additional nickel atom in the amorphous La2Hf2O7 matrix, charge state q = -1, electron chemical potential at midgap, average over the cells' most stable sites
functional: r²SCAN
remark: not checked against measurements; a learned potential made the glass
solution energy (against bulk Ni): 3.22 eV
solution energy (against a free Ni atom): -1.37 eV

rutile titanium(IV) oxide, complex formed by a Mg dopant on a Ti site and a Mg dopant on a Ti site (Mg_{Ti}–Mg_{Ti}), charge -1, spin 1/2, about C1 symmetry, nucleus: O with 1 O at 1.32 Å, 1 Mg at 2.07 Å and 1 Ti at 2.16 Å, with the most spin
functional: r2SCAN on HSE06 geometries
remark: this charge is never the stable one; the sign means little, as η is near 1
quadrupole coupling eQVzz/h of ¹⁷O: -14.3 MHz

gas-phase DEA channel Mn(CF3)(CO)5 + e⁻ → Mn(CO)5 + CF3⁻
functional: B2GP-PLYP-D3(BJ)//ωB97X-D3(BJ)
remark: not checked against measurements
thermochemical threshold energy at 0 K: 0.28 eV

inward diffusion of F at the Al/Ru-terminated RuAl(110) surface, the most weakly bound atom of an adsorbed layer of 5.3 F atoms/nm² (4 per cell), with the others left on the surface, from its most stable site on the surface to that up to 2.15 Å deep
functional: rev-vdW-DF2
remark: not checked against measurements
overall barrier (without zero-point energy): 3.98 eV
zero-point correction to the barrier: 0.01 eV
rate prefactor (300 °C): 9.9e+11 s⁻¹

α-cristobalite SiO2(101) with 4.9 single silanols per nm², reaction O-H* + BEt3 → O-BEt2* + C2H6 (first ligand exchange), 1.63 nm² cell
functional: r2SCAN+rVV10
zero-point correction to the activation barrier (from the adsorbed state): -0.08 eV
zero-point correction to the transition-state energy (relative to the separated reactants): -0.06 eV
zero-point correction to the adsorption energy before reaction: 0.02 eV
zero-point correction to the reaction energy (from the separated reactants to the separated products): -0.01 eV

O vacancy decorated with 2 H near the interface of amorphous HfO2 on amorphous SiO2 (model no. 2), d_int = 0.3 Å (in a-HfO2, from interface #1)
functional: r²SCAN
remark: one site in one model; not checked against measurements
binding energy (positive if bound) relative to 2 free H atoms (charge +1 before and after): 4.46 eV
binding energy (positive if bound) relative to 2 free H atoms (charge 0 before and after): 5.44 eV
binding energy (positive if bound) relative to 2 free H atoms (Fermi level at the CBM of amorphous HfO2): 5.44 eV

amorphous 5:1:3 indium-gallium-zinc oxide, O atom (bonded to 2 In and 1 Ga; 2.98 Å from the defect) at an O vacancy holding one H (charge +1; as H on metal; the missing O was bonded to 3 In and 1 Zn; nearest metals Zn at 1.9 Å, In at 2.1 Å, In at 2.2 Å, In at 2.8 Å and Zn at 3.0 Å)
functional: LAK on r2SCAN geometries
remark: such values missed their lab check; a learned potential made the glass
quadrupole coupling C_Q of ¹⁷O: 5.64 MHz

B/La co-substituted AlN in the layered hexagonal phase, kept flat, with cation-site fractions of 4.17% and 4.17%, respectively, fully relaxed Al44B2La2N48 supercell, one special quasi-random structure
functional: r2SCAN+rVV10
volume per cation site: 20.28 Å³
c/a ratio: 1.280

Si2Cl6 adsorbed on bare AlN(10-10), coverage 1.08 per nm², reacted: split into Si2Cl4 (on Al and N) and 2 × Cl (on Al), 2 Si-Cl bonds opened
functional: ωB97M-V//r2SCAN+rVV10
remark: not checked against measurements; other products may be lower
reactive adsorption energy from the gas (negative if exothermic): -6.72 eV

gaseous ZrCl(OH), name: chloro(hydroxo)zirconium
functional: binary-encounter-Bethe (BEB) theory on G0W0 levels//ωB97X-D3(BJ)
remark: not checked against measurements; a ground state's spin is unsure
total electron-impact ionization cross section at 50 eV: 11.1 Å²
total electron-impact ionization cross section at 70 eV: 11.4 Å²
total electron-impact ionization cross section at 100 eV: 10.9 Å²
total electron-impact ionization cross section at 200 eV: 8.48 Å²
total electron-impact ionization cross section at 500 eV: 4.93 Å²
total electron-impact ionization cross section at 1000 eV: 2.98 Å²

clean Mo(110), C atom (in C10H9Ni; bonded to H and 2 C, and to 2 Mo of the surface) of reacted NiCp2 (split into C10H9Ni (on Mo) and H (on Mo)), coverage 0.89 × 10¹⁴ cm⁻²
functional: r2SCAN+rVV10
remark: other products may be lower
bond length C-H: 1.10 Å
shortest bond length C-C: 1.46 Å
longest bond length C-C: 1.53 Å
shortest bond length C-Mo (to the surface): 2.16 Å
longest bond length C-Mo (to the surface): 2.63 Å
height above the adsorbate-free surface's top heavy atom: 2.0 Å

Si2N2O, recoiling Si atom, sinoite structure, axes c < b < a, bonded to 3 N and 1 O, 200-atom cell at 0 K, kicked along [-1 0.3 -0.33], 23° from pointing at a bonded neighbour, on a line that passes 0.6 Å from the O atom 1.5 Å ahead, one trajectory after a recoil of 32.6 eV
functional: PBEsol on r2SCAN geometries
remark: not checked against measurements
energy stored in the relaxed damage: 6.73 eV

unpassivated clean GaSb(110) surface, reaction GaCl3(g) → GaCl2* + Cl* (dissociative adsorption; GaCl2 goes to the Sb atom and Cl to the Ga atom) at two bonded surface atoms (bare Ga and bare Sb), surface supercell of 1.58 nm²
functional: transition-state theory on r2SCAN+rVV10
remark: this method missed its lab check on barriers
log10 of the rate constant of crossing the barrier in s⁻¹ (from the adsorbed state, 400 °C): 6.4
log10 of the rate constant of crossing the barrier in s⁻¹ (from the adsorbed state, 550 °C): 7.6
log10 of the rate constant of crossing the barrier in s⁻¹ (from the adsorbed state, 700 °C): 8.4

pristine CoSi2(111) slab with Si-Co-Si trilayer termination after N adsorption at 12.8 per nm², reaction 1/2 N2(g) → N(surface), cell area 1.10 nm²
functional: rev-vdW-DF2//r2SCAN+rVV10
remark: not checked against measurements; a rebuilt layer, which a real surface needn't reach
mean reaction energy (from zero up to this coverage): -1.26 eV
mean reaction energy (from 8.2 per nm² up to this coverage): -1.80 eV

rock-salt CaO with 4 Zn for Ca in 16 formula units, one quasi-random cell, stress-free, space group P1, pseudocubic axes a ≤ b ≤ c, single domain at 0 K and fixed strain
functional: r2SCAN+rVV10 with PBEsol's Born charges and ε∞
remark: this method missed its lab check; functionals give different space groups; its force constants are noisier than usual
lowest principal static permittivity: 21.4
middle principal static permittivity: 27.7
highest principal static permittivity: 35.1

the reaction Al(N(CH3)2)* → Al* + N(CH3)2* on Al/Rh-terminated RhAl(110) precovered with 15.8 Al per nm², 1.01 nm² cell
functional: harmonic transition-state theory on RPBE//rev-vdW-DF2
remark: the surface itself rearranges
log10 of the forward rate constant in s⁻¹ (200 °C): 9.4
log10 of the forward rate constant in s⁻¹ (300 °C): 10.1
log10 of the forward rate constant in s⁻¹ (400 °C): 10.6
log10 of the backward rate constant in s⁻¹ (300 °C, per site at unit coverages): 13.1